Calculations on KLiTiO3 (space group C2/c) with DFT (r2SCAN) yield a magnetization M of 0.00 Bohr magnetons per atom.